Computed values

AlMe2(OiPr) adsorbed on β-Si3N4(0001) with 6.0 F and 6.0 NH per nm², coverage 0.67 per nm², reacted: split into AlC4H10OF (with F from the surface, on F) and CH3 (on Si), 1 Al-C bond opened / RPBE-D3//r²SCAN+rVV10 (remark: not checked against measurements; counts from the monomer, though the vapour can be largely dimers; other products may be lower) / reactive adsorption energy from the gas (negative if exothermic) -1.19 eV
the product complex of the gas-phase protolysis Nb((CH3)3CN)(N(CH3)2)3 + HCl → Nb((CH3)3CN)(N(CH3)2)2Cl + HN(CH3)2, singlet / ωB97M-V//ωB97X-D3(BJ) (remark: not checked against measurements) / enthalpy at 298 K relative to the separated reactants -156.5 kJ/mol
alpha-AlF3 (R-3c), interstitial N / DD-RSH-CAM / distance from the N atom to its nearest neighbour, F (charge +1) 1.37 Å / distance from the N atom to its nearest neighbour, F (charge 0) 1.32 Å / distance from the N atom to its nearest neighbour, F (charge -1) 1.43 Å
a free-standing (100) film of 2 cation layers cut from antipolar orthorhombic (Pbca) ZrO2, indexed on a 10.1 × 5.3 × 5.1 Å cell, bare / r²SCAN+rVV10 (remark: not checked against measurements) / surface stress along the cell's 5.08 Å edge (positive if tensile) -3.74 N/m / surface stress perpendicular to the cell's 5.08 Å edge (positive if tensile) -0.20 N/m / magnitude of the shear surface stress along the cell's 5.08 Å edge 0.00 N/m
gas-phase dissociative ionization e⁻ + AlMe(NMe2)2 → AlMe(NMe2) + NMe2⁺ + 2 e⁻ / ωB97M-V//ωB97X-D3(BJ) (remark: not checked against measurements; a ground state's spin is unsure; the ion is taken intact, though it has a lower isomer) / thermochemical threshold energy at 0 K 12.83 eV
a free-standing (100) film of 6 cation layers cut from monoclinic (P21/c) HfO2, 2×1 cell, bare / r²SCAN+rVV10 (remark: not checked against measurements; the k-mesh can miss a band edge) / ionisation energy (mean of both faces) 7.56 eV / electron affinity (mean of both faces) 3.37 eV / theoretical band gap (counting any surface states) 4.19 eV
Ta(N(CH3)2)(NH2) adsorbed on N-terminated ε-TaN(10-11) / RPBE//rev-vdW-DF2 (remark: the same calculation in rev-vdW-DF2 missed its lab check) / formation energy (against Ta(s), CH4(g), NH3(g) and H2(g)) 1.02 eV
model SiOCH: methylated a-SiO2, 2.8 Si-CH3 nm⁻², 1.4 OH nm⁻², reaction O-H* + Ru(dmpd)2 → O-Ru(dmpd)* + Hdmpd (Ru(dmpd)2 = bis(2,4-dimethylpentadienyl)ruthenium), 1.45 nm² cell, gas at 10 Pa / transition-state theory on HSE06-D3(BJ)//r²SCAN+rVV10 (remark: r2SCAN+rVV10 missed its lab check on sticking probabilities; one patch of a glass that a learned potential made; the saddle may be that of another motion; the slab may have a lower form) / Arrhenius activation energy of the reaction from the adsorbed state (250 °C) 1.32 eV / log10 of the rate constant of the reaction from the adsorbed state in s⁻¹ (250 °C) 0.8 / log10 of the reverse rate constant in s⁻¹ (250 °C) 5.4 / log10 of the reaction probability per collision (250 °C) -8.8
a 2-atom Pt cluster on monolayer WS2, unreacted with the surface / r²SCAN+rVV10 (remark: this method missed its lab check) / energy of the heaped or upright form less the flat-lying form 0.50 eV
hydrogen at an interstitial site near the junction of orthorhombic-phase Hf0.5Zr0.5O2(100) and amorphous SiO2, 4.1 Å into the orthorhombic Hf0.5Zr0.5O2 from interface 1, bonded to 1 O at charge +1, bonded to 1 Hf + 1 Zr at charge -1 / TASK (remark: one site in one model; shallow levels aren't counted) / stable charge with the Fermi level at the VBM of orthorhombic Hf0.5Zr0.5O2 1 e / stable charge with the Fermi level at the CBM of orthorhombic Hf0.5Zr0.5O2 -1 e
molecular O2 trapped interstitially in an amorphous In/Ga/Zn oxide, In:Ga:Zn = 5:1:6, at a site beside a void where it rests at charge 0 as a triplet O2 molecule, with O bonded to Zn at 2.33 Å, and O bonded to In at 2.56 Å / DFT (r2SCAN) (remark: a learned potential made the glass; not checked against measurements, and a related check on crystals missed; one site in one model; includes a lasting rearrangement of the glass) / transition level below conduction band (0/-1) 0.48 eV / transition level below conduction band (-1/-2) 0.06 eV
AlMe2Cl adsorbed on GaN(0001), with NH2 on three in four of the top Ga atoms and NH3 on the rest, coverage 0.95 per nm², intact / r²SCAN+rVV10 (remark: not checked against measurements; the slab has an unscreened polarization field) / adsorption energy (against half a free [AlMe2Cl]2 molecule) -0.68 eV
gas-phase reaction Si(NHMe)4 → Si(NHMe)3 + NHMe / a collision-limit estimate on ωB97M(2)//PBE0-D3(BJ) (remark: not checked against measurements) / log10 of an upper bound on the high-pressure rate constant in s⁻¹ (200 °C) -28.9 / log10 of an upper bound on the high-pressure rate constant in s⁻¹ (300 °C) -20.3 / log10 of an upper bound on the high-pressure rate constant in s⁻¹ (400 °C) -14.2
Cu2O(100) with 5.6 bridging OH per nm² (a model of copper's native oxide), tricarbonyl(trimethylenemethane)ruthenium adsorbed on a full inhibitor layer of acetylacetone (enol) (bound by Hacac + OH* → C5H7O2* + H2O; 2.8 per nm²), 1.43 nm² cell / transition-state theory on optB88-vdW//r²SCAN+rVV10 (remark: not checked against measurements; with estimated vibrations) / log10 of the rate constant of molecular desorption in s⁻¹ (150 °C) 12.2
the gas-phase dissociative electron attachment e⁻ + Ir(MeCp)(cod) → Ir(cod) + MeCp⁻, cod: 1,5-cyclooctadiene / ωB97M-V//ωB97X-D3(BJ) (remark: not checked against measurements) / thermochemical threshold energy at 0 K 3.45 eV
NiSi(010) (clean surface, Pnma indexing, b = shortest axis), surface Si atom (bonded to 3 Ni, and to 2 O of the adsorbate; 0.3 Å above the adsorbate-free surface's top heavy atom) beside reacted O3 (split into O (on Si) and 2 × O (on Ni and Si)), coverage 0.89 per nm² / r²SCAN+rVV10 (remark: the thin slab distorts; the surface is metastable, as it has a lower form; other products may be lower) / shortest bond length Si-Ni 2.29 Å / longest bond length Si-Ni 2.48 Å / shortest bond length Si-O (to the adsorbate) 1.69 Å / longest bond length Si-O (to the adsorbate) 1.74 Å
zincblende Si0.5Ge0.5 (F-43m), migration of the Zr interstitial, an ordered alloy, path: the lowest for long-range travel, charge 0 / DFT (r2SCAN) (remark: a doubtful electronic state; not checked against measurements) / migration barrier at a hydrostatic volume change of -1.5% 2.166 eV / migration barrier at a hydrostatic volume change of +1.5% 1.982 eV / migration barrier at -2% biaxial strain in the (001) plane in the most favourable orientation 2.136 eV / migration barrier at +2% biaxial strain in the (001) plane in the most favourable orientation 1.837 eV / migration barrier at -1% strain under uniaxial stress along [110] in the most favourable orientation 2.036 eV / migration barrier at +1% strain under uniaxial stress along [110] in the most favourable orientation 1.962 eV
the gas-phase dissociative ionization e⁻ + (SiF3)2O → SiF3OSiF2 + F⁺ + 2 e⁻, parent molecule: hexafluorodisiloxane / ωB97M-V//ωB97X-D3(BJ) (remark: not checked against measurements) / thermochemical threshold energy at 0 K 24.47 eV
neutral aqueous hydrolysis of Si(GeH3)3–GeH3 (a cluster mimicking SiGe) at the Si–Ge bond, 3 further explicit waters, in pure water, direct path with no adduct / ωB97M-V/SMD//B3LYP-D4 (remark: this method missed its lab check; the change with temperature is unreliable; rough, as its top isn't a saddle; ωB97M-V's barriers for Ge and SiGe are far above those from measured etch rates) / Gibbs energy barrier at 80 °C (largest rise from the reactants or any minimum reached first) 144.6 kJ/mol / log10 of the Eyring rate per bond in s⁻¹ (80 °C, in pure water) -8.5 / Gibbs energy barrier at 160 °C (largest rise from the reactants or any minimum reached first) 156.3 kJ/mol / log10 of the Eyring rate per bond in s⁻¹ (160 °C, in pure water) -5.9
RuAl/ZrO2/RuAl capacitor (polar Pca2_1 (001) film, (110) electrodes, short-circuited), 8 cation planes thick, CsCl-type RuAl strained to fit the film, abrupt single-domain model, polarization counted from cubic fluorite / r²SCAN+rVV10 (remark: the same calculation in HSE06 missed its lab check) / electron barrier (interface that the polarization points away from) 1.60 eV / electron barrier (interface that the polarization points toward) 1.78 eV / hole barrier (interface that the polarization points away from) 2.81 eV / hole barrier (interface that the polarization points toward) 2.63 eV
pristine Cu(100), ordered monolayer of the phosphonic acid C12H27O3P (R-PO(OH)2 → RPO3* + H2, R = dodecyl), 4.51 molecules per nm², 2 per cell / optB88-vdW on rev-vdW-DF2 geometries (remark: not checked against measurements; noisy by about 0.05 eV) / work function of the uncoated surface 4.85 eV
L21 Ni2ZnGe, averaged over orientations, single crystal with fully diffuse surfaces / RPBE + a Boltzmann size-effect model (remark: not checked against measurements; its bulk resistivity comes from a calculation that missed its lab check) / square-wire resistivity at 295 K (5 nm wide) 46.4 μΩ cm / square-wire resistivity at 295 K (10 nm wide) 38.5 μΩ cm / square-wire resistivity at 295 K (20 nm wide) 34.7 μΩ cm / square-wire resistivity at 295 K (50 nm wide) 32.5 μΩ cm
lone Mo atom on a substrate-free pristine GaSe single layer, where it lands, in a periodic sheet of 64 atoms / r²SCAN+rVV10 / highest filled level relative to the vacuum (on the atom's side) -4.29 eV / lowest empty level relative to the vacuum (on the atom's side) -3.47 eV
gas-phase reaction WF5(NH2) → WF5 + NH2 / a collision-limit estimate on CCSD(T)//PBE0-D3(BJ) (remark: not checked against measurements) / log10 of an upper bound on the high-pressure rate constant in s⁻¹ (200 °C) -17.4 / log10 of an upper bound on the high-pressure rate constant in s⁻¹ (300 °C) -11.1 / log10 of an upper bound on the high-pressure rate constant in s⁻¹ (400 °C) -6.6
Al-doped ZnO (P63mc, 6.25% of Zn sites substituted, 2.6×10²¹ cm⁻³), periodic array of neutral dopants, at the undoped r2SCAN lattice, no spin-orbit coupling / HSE06 on r²SCAN geometries (remark: this method missed its lab check) / Fermi level above the valence band edge 4.021 eV / rise of the absorption edge 1.746 eV / optical effective mass of the electrons 0.538 m_e / unscreened plasma energy 2.60 eV
Ti-terminated rock-salt TiN(111) / bcc W(110) junction, listed from the bottom up, matched at 9:10 surface cells, strained by up to 0.9%, close-packed rows parallel / DFT (r2SCAN) (remark: this method missed its lab check; an idealized interface) / work of adhesion (between the lower TiN and the upper W) 5.51 J/m²
am-Al2O3 with a surface OH concentration of 7.2 per nm², surface Al atom (bonded to 4 O, and to O of the adsorbate; 1.5 Å below the adsorbate-free surface's top heavy atom) beside reacted HCHO (turned into CH3O2 (with OH from the slab, on Al)), coverage 0.90 per nm² / PBEsol ΔSCF on r²SCAN+rVV10 geometries (remark: one small patch, and a learned potential made the glass; the surface is metastable, as it has a lower form; its calibration, in a metal, may not carry over; other products may be lower) / core-level Al 2p3/2 binding energy (from the vacuum level of the adsorbate-free surface, calibrated to one measured line) 79.38 eV
pristine Mo(110), Xe atom (bonded to Mo of the surface) of reacted XeF2 (split into Xe (on Mo) and 2 × F (on Mo)), coverage 0.89 per nm² / RPBE ΔSCF on r²SCAN+rVV10 geometries (remark: its lab check passed, but had no case like this; other products may be lower) / core-level Xe 3d5/2 binding energy (from the Fermi level, calibrated to one measured line) 670.60 eV
gaseous ZrCp(NH2)⁺, cation of: amido(cyclopentadienyl)zirconium / ωB97M-V//ωB97X-D3(BJ) / ground-state spin multiplicity 2
cubic ruthenium monosilicide (Pm-3m), off-center H on Ru's site / PBEsol + defect scattering theory (remark: not checked against measurements) / residual resistivity in the dilute limit 3.88 μΩ cm per at.%
gas-phase reaction In(NEt2)3 + HF → InF(NEt2)2 + HNEt2 / ωB97M(2)//PBE0-D3(BJ) (remark: not checked against measurements) / reaction enthalpy at 298 K -66.6 kJ/mol
gaseous NbS, name: niobium monosulfide / ωB97M-V without VV10//ωB97X-D3(BJ) / dipole moment 5.32 D